Calculated properties

O-doped BP (F-43m, 6.25% of P sites substituted, 2.7×10²¹ cm⁻³) (periodic array of neutral dopants, at the undoped r2SCAN lattice, site symmetry 3m, no spin-orbit coupling) was studied in HSE06 on r2SCAN geometries (remark: not checked against measurements), where its O-projected weight of the conduction-band edge equals 3.7 % and its exchange splitting of the conduction band minimum (minority minus majority spin) equals -0.387 eV.